Calculated properties

According to rev-vdW-DF2//r²SCAN+rVV10, Ti(OMe)4 adsorbed on α-quartz SiO2(0001) with 9.7 geminal silanols per nm² (coverage 0.70 per nm², intact) (remark: the same calculation in r2SCAN+rVV10 missed its lab check; counts from the monomer, though the vapour can be largely dimers) has an Ead (negative values indicate attraction to the surface) of -0.81 eV.
At the RPA+rSE@PBEsol//r²SCAN+rVV10 level, acetic acid adsorbed on Si(100)-(2×1), with one Cl on each dimer atom (coverage 0.85 per nm², intact) (remark: not checked against measurements) shows an Ead (negative values indicate attraction to the surface) of -0.36 eV.
According to rev-vdW-DF2, Cu(acac)2 adsorbed on Al-terminated θ-CuAl2(001) precovered with 5.5 C2H5 per nm² (1.83 nm² cell, acac: acetylacetonate) (remark: this method missed its lab check on clean surfaces; the surface itself rearranges; it may split as it lands) has an adsorption energy, with more negative values meaning stronger binding of -0.82 eV.
At the rev-vdW-DF2 level, cyclo[CH2CH2CH2CH2CH2] adsorbed on Ni-terminated δ-Ni2Si(100) (axes b < a < c) (remark: this method missed its lab check) shows an adsorption energy, with more negative values meaning stronger binding of -0.69 eV and a ΔE_form (ref. CH4(g) and H2(g)) of 2.77 eV.
According to r²SCAN+rVV10, methanol adsorbed on clean Ru(0001) (coverage 0.99 per nm², intact) (remark: this method missed its lab check) has an Ead (negative values indicate attraction to the surface) of -0.91 eV.
At the r²SCAN+rVV10//rev-vdW-DF2 level, SiH3OC(CH3)(CHC(CH3)(O)) on the (111) surface of nickel (remark: the same calculation in rev-vdW-DF2 missed its lab check; a lower, chelated state may have been missed; some starts fell apart, so it may be short-lived) shows an adsorption energy, with more negative values meaning stronger binding of -0.98 eV and a formation energy with CH4(g), H2O(g), SiH4(g) and H2(g) as reference species of 4.85 eV.
According to RPBE//rev-vdW-DF2, Si-terminated hexagonal MoSi2(10-11) with adsorbed MoO2I2 (remark: the same calculation in rev-vdW-DF2 missed its lab check) has an adsorption energy, with more negative values meaning stronger binding of -1.69 eV and an E_f (vs. Mo(s), HI(g), H2O(g), H2(g)) of -2.52 eV.
According to RPBE//rev-vdW-DF2, SiH(CH3)3(ads) on F-precovered Ir(111) with an F areal density of 11.6 × 10^14 cm⁻² (1.03 nm² cell) (remark: the same calculation in rev-vdW-DF2 missed its lab check on clean surfaces; an adsorbed state may be short-lived) has an adsorption energy, with more negative values meaning stronger binding of -0.90 eV.
According to ωB97M-V//r²SCAN+rVV10, CO2 adsorbed on fluorinated β-Ga2O3(010), with 2.9 terminal F and 8.7 bridging F per nm² (coverage 0.73 per nm², intact) (remark: not checked against measurements; the surface is metastable, as it has a lower form) has an Ead (negative values indicate attraction to the surface) of -0.64 eV.
At the r²SCAN+rVV10//rev-vdW-DF2 level, CH3CH(CH3)OH adsorbed on the Mo (110) facet (remark: the same calculation in rev-vdW-DF2 missed its lab check) shows an adsorption energy, with more negative values meaning stronger binding of -1.19 eV and a formation energy (gas-phase references: CH4, H2O, H2) of 1.18 eV.
According to rev-vdW-DF2, PH3* on the Si-terminated RhSi(011) surface (MnP structure type, axes b < a < c) (remark: this method missed its lab check) has an adsorption energy, with more negative values meaning stronger binding of -1.12 eV.
According to ωB97M-V//r²SCAN+rVV10, TaCl5 on mono-H-terminated Ge(100)-(2×1), both dimer atoms carrying one H each (coverage 0.78 per nm², intact) (remark: not checked against measurements) has an Ead (negative values indicate attraction to the surface) of -0.91 eV.
According to r²SCAN+rVV10, HCOOH on W(110) precovered with 0.5 ML O in threefold hollow sites, (2×1) cell (coverage 0.88 per nm², intact) (remark: not checked against measurements; at best metastable, as a reacted form is lower in r2SCAN+rVV10) has an Ead (negative values indicate attraction to the surface) of -1.31 eV.
At the r²SCAN+rVV10//rev-vdW-DF2 level, CHCOH adsorbed on the Rh (111) facet (remark: the same calculation in rev-vdW-DF2 missed its lab check; the slab's lower magnetic state isn't used) shows an adsorption energy, with more negative values meaning stronger binding of -3.82 eV and a formation energy (gas-phase references: CH4, H2O, H2) of 2.17 eV.
At the RPBE-D3//r²SCAN+rVV10 level, HfCp(NMe2)3 adsorbed on fluorinated monoclinic HfO2(-111), with 18.3 F per nm² (coverage 0.76 per nm², intact) (remark: not checked against measurements; the surface is metastable, as it has a lower form; a bond of the surface opens) shows an Ead (negative values indicate attraction to the surface) of -2.17 eV.
According to optB88-vdW//rev-vdW-DF2, SiBr3N(CH3)2/TaSi2(10-12) (Si-terminated) (remark: the same calculation in rev-vdW-DF2 missed its lab check) has an adsorption energy, with more negative values meaning stronger binding of -0.92 eV and an E_f vs. CH4(g), NH3(g), SiH4(g), HBr(g) and H2(g) of -1.99 eV.